Calculated properties

Compound & Space group & Functional & E_form [eV atom⁻¹] \\
\hline
Ag2SiTe3 & Imm2 & DFT-PBEsol & -0.01 \\